{"compound": "S-doped Σ11 (113)[1-10] symmetric tilt grain boundary in fcc Ir", "system": "substitutional at an Ir site 1.1 Å from the GB plane, one solute per 0.86 nm²", "method": "r²SCAN", "remark": "this method missed its lab check", "segregation energy relative to a substitutional site in bulk Ir (negative = favorable segregation) [eV]": -0.90}